{"compound": "PrGaO₃", "space_group": "Pnma", "method": "the study of doping limits (r2SCAN, against HSE06's band edges)", "n-type doping limit (E_CBM − EF) [eV]": 1.04, "Fermi-level limit for hole doping, measured upward from the top of the valence band [eV]": 1.14}
{"compound": "Au2(SeO3)2(SeO4)", "space_group": "Cmc21", "method": "the study of doping limits (r2SCAN+rVV10, against HSE06's band edges)", "n-type doping limit (E_CBM − EF) [eV]": -1.00, "Fermi-level limit for hole doping, measured upward from the top of the valence band [eV]": 0.58, "minimum of the electron and hole doping limits [eV]": -1.00}
{"compound": "InGaS₃", "space_group": "Cmc2₁", "method": "the study of doping limits (r2SCAN+rVV10, against HSE06's band edges)", "n-type doping limit (E_CBM − EF) [eV]": -0.146, "Fermi-level limit for hole doping, measured upward from the top of the valence band [eV]": 0.61}
{"compound": "Ag₂CdGeTe₃Se", "space_group": "Cm", "method": "the study of doping limits (r2SCAN, against HSE06's band edges)", "n-type doping limit (E_CBM − EF) [eV]": 0.086, "Fermi-level limit for hole doping, measured upward from the top of the valence band [eV]": 0.03}
{"compound": "CdIn₂SnP₄", "space_group": "I4̄2m", "method": "the study of doping limits (r2SCAN, against HSE06's band edges)", "n-type doping limit (E_CBM − EF) [eV]": -0.066, "Fermi-level limit for hole doping, measured upward from the top of the valence band [eV]": 0.50}
{"compound": "K₂BeSnTe₄", "space_group": "I4̄2m", "method": "the study of doping limits (r2SCAN+rVV10, against HSE06's band edges)", "n-type doping limit (E_CBM − EF) [eV]": 0.10}
{"compound": "PdV₂O₆", "space_group": "C2/c", "method": "the study of doping limits (r2SCAN, against HSE06's band edges)", "n-type doping limit (E_CBM − EF) [eV]": -0.22, "Fermi-level limit for hole doping, measured upward from the top of the valence band [eV]": 0.31, "minimum of the electron and hole doping limits [eV]": -0.22}
{"compound": "BaIn₂Sb₄", "space_group": "Pnma", "method": "the study of doping limits (r2SCAN+rVV10, against HSE06's band edges)", "n-type doping limit (E_CBM − EF) [eV]": -0.09, "Fermi-level limit for hole doping, measured upward from the top of the valence band [eV]": -0.36, "minimum of the electron and hole doping limits [eV]": -0.36}
{"compound": "tetragonal ZnP₂", "method": "the study of doping limits (r2SCAN+rVV10, against HSE06's band edges)", "n-type doping limit (E_CBM − EF) [eV]": -0.37, "Fermi-level limit for hole doping, measured upward from the top of the valence band [eV]": -0.32, "max(n-type doping limit below CBM, p-type doping limit above VBM) [eV]": -0.32}
{"compound": "NdSmS₃", "space_group": "Pnma", "method": "the study of doping limits (r2SCAN, against HSE06's band edges)", "n-type doping limit (E_CBM − EF) [eV]": -1.46, "Fermi-level limit for hole doping, measured upward from the top of the valence band [eV]": 0.15}
{"compound": "HgPdP₂O₇", "space_group": "C2/c", "method": "the study of doping limits (r2SCAN, against HSE06's band edges)", "n-type doping limit (E_CBM − EF) [eV]": 0.775, "Fermi-level limit for hole doping, measured upward from the top of the valence band [eV]": 0.15}
{"compound": "Cu₂BeGeS₄", "space_group": "I4̄2m", "method": "the study of doping limits (r2SCAN, against HSE06's band edges)", "n-type doping limit (E_CBM − EF) [eV]": 0.84, "Fermi-level limit for hole doping, measured upward from the top of the valence band [eV]": 0.06}
{"compound": "CaZn₂As₂", "space_group": "P3̄m1", "method": "the study of doping limits (r2SCAN, against HSE06's band edges)", "n-type doping limit (E_CBM − EF) [eV]": 0.30, "Fermi-level limit for hole doping, measured upward from the top of the valence band [eV]": -1.09}
{"compound": "BeTe", "space_group": "F-43m", "method": "the study of doping limits (r2SCAN, against HSE06's band edges)", "n-type doping limit (E_CBM − EF) [eV]": 0.62, "Fermi-level limit for hole doping, measured upward from the top of the valence band [eV]": -0.97, "minimum of the electron and hole doping limits [eV]": -0.97}
{"compound": "ilmenite-type LiAsO3", "space_group": "R-3", "method": "the study of doping limits (r2SCAN, against HSE06's band edges)", "n-type doping limit (E_CBM − EF) [eV]": 1.88, "Fermi-level limit for hole doping, measured upward from the top of the valence band [eV]": 1.73}
{"compound": "ordered Cd₀.₂Zn₀.₈Se", "space_group": "I4̄m2", "method": "the study of doping limits (r2SCAN, against HSE06's band edges)", "n-type doping limit (E_CBM − EF) [eV]": -0.22, "Fermi-level limit for hole doping, measured upward from the top of the valence band [eV]": -0.38}
{"compound": "ZnIn₂GeN₄", "space_group": "I4̄2m", "method": "the study of doping limits (r2SCAN+rVV10, against HSE06's band edges)", "n-type doping limit (E_CBM − EF) [eV]": -1.30, "Fermi-level limit for hole doping, measured upward from the top of the valence band [eV]": 1.37}
{"compound": "MgCd₂Se₃", "space_group": "Imm2", "method": "the study of doping limits (r2SCAN+rVV10, against HSE06's band edges)", "n-type doping limit (E_CBM − EF) [eV]": -0.57, "Fermi-level limit for hole doping, measured upward from the top of the valence band [eV]": 0.09}
{"compound": "Zn2SnGeP4", "space_group": "I-4", "method": "the study of doping limits (r2SCAN, against HSE06's band edges)", "n-type doping limit (E_CBM − EF) [eV]": 0.39, "Fermi-level limit for hole doping, measured upward from the top of the valence band [eV]": -0.03, "minimum of the electron and hole doping limits [eV]": -0.03}
{"compound": "Ba₂BiSbO₆", "space_group": "R3̄", "method": "the study of doping limits (r2SCAN, against HSE06's band edges)", "n-type doping limit (E_CBM − EF) [eV]": 0.98, "Fermi-level limit for hole doping, measured upward from the top of the valence band [eV]": 0.11}
{"compound": "ordered GaAs₀.₂₅P₀.₇₅", "space_group": "Amm2", "method": "the study of doping limits (r2SCAN+rVV10, against HSE06's band edges)", "n-type doping limit (E_CBM − EF) [eV]": -0.02, "Fermi-level limit for hole doping, measured upward from the top of the valence band [eV]": -0.74, "minimum of the electron and hole doping limits [eV]": -0.74}
{"compound": "ZnAlAsS", "space_group": "R3m", "method": "the study of doping limits (r2SCAN, against HSE06's band edges)", "n-type doping limit (E_CBM − EF) [eV]": 0.57, "Fermi-level limit for hole doping, measured upward from the top of the valence band [eV]": 0.31}
{"compound": "NdSiS₃", "space_group": "P2₁/c", "method": "the study of doping limits (r2SCAN, against HSE06's band edges)", "n-type doping limit (E_CBM − EF) [eV]": 0.74}
{"compound": "ordered AgInSe₁.₅S₀.₅", "space_group": "C2", "method": "the study of doping limits (r2SCAN, against HSE06's band edges)", "n-type doping limit (E_CBM − EF) [eV]": -0.25, "Fermi-level limit for hole doping, measured upward from the top of the valence band [eV]": 0.01}
{"compound": "Rb₃Hg₂Cl₂F₅", "space_group": "I4/mmm", "method": "the study of doping limits (r2SCAN, against HSE06's band edges)", "n-type doping limit (E_CBM − EF) [eV]": 0.63}
{"compound": "AgMnO4", "space_group": "P21/c", "method": "the study of doping limits (r2SCAN, against HSE06's band edges)", "n-type doping limit (E_CBM − EF) [eV]": -0.75, "minimum of the electron and hole doping limits [eV]": -0.75}
{"compound": "beta-Ga₂Se₃", "method": "the study of doping limits (r2SCAN+rVV10, against HSE06's band edges)", "n-type doping limit (E_CBM − EF) [eV]": 0.08, "Fermi-level limit for hole doping, measured upward from the top of the valence band [eV]": -0.08}
{"compound": "Zn₂SiO₄", "space_group": "R3̄", "method": "the study of doping limits (r2SCAN, against HSE06's band edges)", "n-type doping limit (E_CBM − EF) [eV]": -0.47}
{"compound": "Zn₂NCl", "space_group": "Pna2₁", "method": "the study of doping limits (r2SCAN+rVV10, against HSE06's band edges)", "n-type doping limit (E_CBM − EF) [eV]": 0.04, "Fermi-level limit for hole doping, measured upward from the top of the valence band [eV]": 1.60, "max(n-type doping limit below CBM, p-type doping limit above VBM) [eV]": 1.60}
{"compound": "Mg₂Zr₅O₁₂", "space_group": "P1̄", "method": "the study of doping limits (r2SCAN, against HSE06's band edges)", "n-type doping limit (E_CBM − EF) [eV]": 0.72, "Fermi-level limit for hole doping, measured upward from the top of the valence band [eV]": 2.38}
{"compound": "SrPb₃S₄", "space_group": "R3̄m", "method": "the study of doping limits (r2SCAN, against HSE06's band edges)", "n-type doping limit (E_CBM − EF) [eV]": 0.214, "Fermi-level limit for hole doping, measured upward from the top of the valence band [eV]": -0.18}
{"compound": "Cd₂ZnSe₃", "space_group": "Imm2", "method": "the study of doping limits (r2SCAN+rVV10, against HSE06's band edges)", "n-type doping limit (E_CBM − EF) [eV]": -0.62, "Fermi-level limit for hole doping, measured upward from the top of the valence band [eV]": -0.29, "minimum of the electron and hole doping limits [eV]": -0.62}